{"formula": "Al(111)/w-AlN(0001)/Al(111) capacitor in short circuit", "case": "12 cation planes thick, fcc Al strained to fit the film, abrupt single-domain model, at the interface that the polarization points toward", "xc": "r2SCAN+rVV10", "remark": "not checked against measurements; an electrode reconstructed", "number of film–electrode Al–Al contacts per unit area [per nm²]": 12.0, "minimum Al–Al contact distance across the film/electrode interface [angstrom]": 2.69, "average Al(film)–Al(electrode) contact distance [angstrom]": 2.78}